r²SCAN run on Ge substituting for Ta in amorphous Ta36Si14N50, mean over sites (remark: not checked against measurements; a learned potential made the glass; only 1 site gave a value) finished: substitution energy (against bulk Ge and bulk Ta) = 2.14 eV
PBEsol on rescaled r2SCAN geometries run on tungsten monocarbide (WC) (P-6m2, #187), free-standing 1.85 nm thick (0001) film, 13 atomic layers, both faces W-terminated finished: density of states at the Fermi level = 0.169 states/(eV atom)